Computed values

[r2SCAN] Ti at the Ir(111)/TaN(0001) coincidence interface with Ta-terminated WC-type TaN, site of lowest segregation energy, one solute atom per 1.02 nm², near-coincidence match of 16:13 surface cells, in-plane rotation 13.9°, misfit accommodated by straining TaN 2.7% and 2.7% (remark: an idealized interface, with no sites tried inside the TaN): nearest Ir neighbor distance of the Ti solute = 2.69 Å, Bader charge of the Ti solute = 1.61 e, Hirshfeld magnetic moment of the Ti solute = 0.00 μB, V_Vor(Ti solute) = 14.2 Å³